Calculations on CuAgN2C2O2 (P-1) (P-1 order with 100% unlike pairs) with MACE-MPA-0 (machine-learned potential) (remark: doubtful: it includes the strain energy of another functional's geometry) yield an energy relative to the C2/m order of -8.872 meV/atom.

With PBEsol, we obtain for K2Mn2STeSe (Cm) a density of 3.593 g/cm³, a mean distance to the nearest neighbour of 2.636 Å, a lattice constant a of 13.46 Å, a lattice constant b of 4.296 Å, a lattice constant c of 8.023 Å and a β of the conventional cell of 121.8 °.

With HSE06, we obtain for Pt2AgIn4 (R-3m) a bulk modulus of 76 GPa.

With mBEEF, we obtain for La2CCl2 (P-3m1) a hole mass (harmonic mean over directions) of 2.458 m_e.

With MACE-MPA-0 (machine-learned potential), we obtain for Ru2Ni (Cmcm) an energy of formation of 0.13 eV per atom.

Calculations on CoAuCuIn3 (P-3m1) with MACE-MPA-0 (machine-learned potential) yield a volume of 20.1 Å³ per atom.

With PBEsol, we obtain for LaPdAl (Pnma) (remark: without LO-TO splitting) a top optical phonon of 266 cm⁻¹.

With PBEsol+D3(BJ), we obtain for PbSiN2 (I-42d) a volume of 13.3 Å³ per atom.

With SOGGA, we obtain for AgCuZnGeTe4 (I-4) (+1% equibiaxial strain in (001)) a volume of 27.9 Å³ per atom.

Calculations on Nb2Ta5 (I4/mmm) with MACE-MPA-0 (machine-learned potential) yield a bulk modulus of 188 GPa.

With HSE12s, we obtain for Y4Co2Sn5 (C2/m) a calculated band gap of 0.00 eV.

With PBEsol, we obtain for Ti4Mn3Pd (P4/mmm) (+1.6% axial strain along [110] at fixed cross-section) a density of states within about 0.2 eV of the Fermi level of 0.673 states/eV per atom, a spin polarisation near the Fermi level of -28.56 %, a largest spin moment on one atom of 0.375 μB, an energy relative to the unstrained cell of 2.831 meV/atom and a uniaxial stress, positive in tension of 5.123 GPa.

With r²SCAN, we obtain for Pt3Ni (P4/mmm) a net moment of 0.50 μB per atom.

Calculations on NaLi2CrO4 (I-42m) with r²SCAN yield a volume of 11.2 Å³ per atom.

With r2SCAN+D3(BJ), we obtain for TeSe2 (C2) a lattice constant a of 7.645 Å, a lattice constant b of 4.273 Å, a lattice constant c of 5.329 Å, a density of 5.449 g/cm³, a mean distance to the nearest neighbour of 2.482 Å and a β of the conventional cell of 91.14 °.

Experiment gives unstrained ZrB12 (Fm-3m) a band gap of 0 eV (a metal, no gap). With HSE06, we obtain for ZrB12 (Fm-3m) (+1% biaxial strain in the (001) plane) a calculated band gap of 0.00 eV.

With EAM (force field), we obtain for Ti5Mo4 (P-3m1) a volume of 16.6 Å³ per atom.

Calculations on Cu2STe (I-42d) with r2SCAN+rVV10 yield a volume of 20.5 Å³ per atom.

Calculations on La2GeBr2 (P-3m1) (+3.38% shear strain between [1-100] and [11-20]) with LAK (remark: doubtful) yield a mean electron mass of 0.35 electron masses.

With PBEsol, we obtain for Ni2AuCuIn8 (P422) (+1.5% [001]/[110] shear strain) a calculated band gap of 0.00 eV.

Calculations on Zn3Ga2Se6 (R3) (+2% biaxial strain in the (10-10) plane) with HSEsol yield a calculated smallest direct gap of 2.020 eV.

With HSE06+D3, we obtain for AsCl5 (C2/m) (remark: doubtful) a hole mass (harmonic mean over directions) of 1.507 m_e.

Calculations on Pt2Te (P6_3/mmc) with SevenNet-l3i5 (machine-learned potential) yield an energy of formation of -0.17 eV per atom.

Calculations on InGa6N4As3 (R3m) ((0001) plane strained biaxially by +1%, remaining dimensions unchanged) with PBEsol yield a calculated band gap of 0.00 eV.

Calculations on Cd2GaBiO6 (R3) (using the Mg2GaBiO6 cell parameters) with MACE-MPA-0 (machine-learned potential) yield an elastic constant C44 of 66.01 GPa, a Poisson's ratio (Hill average) of 0.381, a longitudinal speed of sound in a polycrystal of 6.121 km/s, a transverse speed of sound in a polycrystal of 2.684 km/s and an elastic Debye temperature of 400.2 K.

Calculations on mercury(II) sulfide (P4_2/mnm) with sX-LDA (remark: doubtful: it includes the strain energy of another functional's geometry) yield an energy relative to the R3m structure of 35.88 meV/atom.

With PBEsol, we obtain for Ni3Sn-type Ni3In (-0.8% axial strain in the [0001] direction) a net moment of 0.12 μB per atom.

With PBEsol, we obtain for MnCo2Ni (P4/mmm) (remark: not the ground state; doubtful) an elastic Debye temperature of 609.2 K.

With PBEsol, we obtain for wurtzite-stannite Ag2HgGeS4 a volume of 22.4 Å³ per atom.

Calculations on In2Al5Sb6As (R3m) (-1.5% equibiaxial strain in (0001)) with HSE06 yield a calculated band gap of 0.62 eV.

With PBEsol, we obtain for Rb2LiInH6 (Fm-3m) a volume of 13.9 Å³ per atom.

With PBEsol, we obtain for PbSiOSe2 (P2_12_12_1) an energy of formation of -1.14 eV per atom.